When Cs2IrClBr5 (I4mm) is calculated with r²SCAN, the E_form is -1.32 eV atom⁻¹. We ran GGA-PBEsol on WMn2Si (Fm-3m, cubic) and found that its Poisson's ratio from the Hill-averaged bulk and shear moduli is 0.294, its polycrystalline longitudinal sound velocity is 6.555 km/s, its isotropic aggregate VS is 3.542 km/s and its θD from elastic constants is 517.3 K. When a cadmium dopant on a gallium site (Cd_Ga) (site 2 of 5) in Y2PdGa7 (P-4m2, tetragonal) (on 1 of 28 sublattice sites) is calculated with r²SCAN, the cell parameter a is 4.178 Å, the lattice constant c is 10.71 Å, the average nearest-neighbor distance at the 4-coordinate dopant site is 2.646 Å and the volumetric strain based on volume per atom is 0.522 %. When the (001) surface of Y5Ir2 (C2/c) (7.1 Å film) is calculated with v2-sregTM, the calculated band gap is 0.00 eV. When the (101) surface of Sm2Ti2O5S2 (I4/mmm) (3.7 Å film) is calculated with GGA-PBEsol, the mean density of states in a window of roughly ±0.2 eV centred on EF is 1.322 states/eV per atom, the spin polarization ratio near the Fermi energy is 100 % and the largest on-site spin moment is 5.075 μ_B. When GaSF (P3m1, trigonal) is calculated with r²SCAN+D3(BJ), the volume per atom is 19.1 Å³/atom. We ran HSE on a nanosheet of Hf3ZrTiSe9Cl (pair arrangement: intermediate) (remark: doubtful: it includes the strain energy of another functional's geometry) and found that its pair association energy (negative favors association) is 0.247 eV. When Co2ZnSn4 (10-11) (R-3m, rhombohedral) (d_slab = 7.2 Å) is calculated with optPBE-vdW (remark: doubtful: it includes the strain energy of another functional's geometry), the E_surf is 0.85 J/m². When MgRhCuSn (110) (F-43m, cubic) (d_slab = 6.7 Å) is calculated with vdW-DF-cx (remark: doubtful), the mean density of states in a window of roughly ±0.2 eV centred on EF is 0.496 states/eV per atom. We ran HSE on SrY3In2 (110) (Pmc2_1, orthorhombic) (d_slab = 14.0 Å) and found that its mean density of states in a window of roughly ±0.2 eV centred on EF is 0.636 states/eV per atom. We ran PET-OMat-S (machine-learned potential) on a titanium dopant on a magnesium site (Ti_Mg) in hexagonal magnesium diboride (on 1 of 8 sublattice sites) and found that its ΔE_sub is -2.24 eV. When a neutral Y-on-Te antisite in CaYTeSe (R3m) (28-atom cell, from the pure elements) is calculated with GGA-PBEsol, the formation energy E_f is 5.96 eV. We ran GGA-PBEsol on ScZr2Co (Pnma, orthorhombic) and found that its lowest ω_opt(Γ) (< 0 if imaginary) is 72.12 cm^-1. We ran r²SCAN on the neutral ruthenium vacancy (V_Ru) (site 2 of 2) in BiRu2AlO6 (R3, rhombohedral) (40-site supercell) and found that its average outward displacement of the defect's nearest neighbors is 0.057 Å and its largest displacement of a host atom is 0.576 Å. We ran r²SCAN on the neutral gallium vacancy (V_Ga) (site 3 of 3) in Ir6CoGa5 (Immm, orthorhombic) (24-atom cell, μi = μi(pure element)) (remark: doubtful: it includes the strain energy of another functional's geometry) and found that its formation energy E_f is 1.90 eV. When Mn2FePtPd8 (Cm, monoclinic) is calculated with GGA-PBEsol, the E_form is -0.17 eV atom⁻¹. When CoPtNi2Al4 (P4mm, tetragonal) is calculated with HSE, the total magnetic moment per atom is 0.18 μ_B/atom. We ran HSE on substitutional yttrium (Y_Ta) in Ta (tantalum metal) (Im-3m, cubic) (on 1 of 32 sublattice sites) and found that its ΔE_sub is 2.21 eV. We ran BLYP+D3 on LiCl2 (100) (P-1, triclinic) (d_slab = 17.5 Å) and found that its calculated band gap is 2.61 eV. We ran PET-MAD-S 1.6 (machine-learned potential) on As substituting for Se in Nb3WSeTe7 (Cm) (1 in 4) (remark: doubtful: it includes the strain energy of another functional's geometry) and found that its ΔE_sub is 0.89 eV. We ran MS1 on the neutral selenium vacancy (V_Se) (next to 1 Al) in a sheet of InAlSe3 (45-site supercell) (remark: doubtful) and found that its valence band maximum below the vacuum level is 6.29 eV. When the neutral gallium vacancy (V_Ga) (site 1 of 4) in Ga4AlPSb4 (Imm2, orthorhombic) (30-site supercell) is calculated with HSE, the calculated largest spacing between adjacent energy levels near the Fermi level is 0.553 eV and the calculated energy gap between occupied and unoccupied states is 0.000 eV. We ran r²SCAN on a neutral Cs vacancy in Cs2TiSb2 (Ibam) (30-atom cell) and found that its average outward displacement of the defect's nearest neighbors is -0.036 Å and its largest displacement of a host atom is 0.309 Å. We ran r²SCAN on a (11-20)-oriented film of MgCd2HgTe4 (approximately 9 Å thick) and found that its electron affinity is 3.77 eV.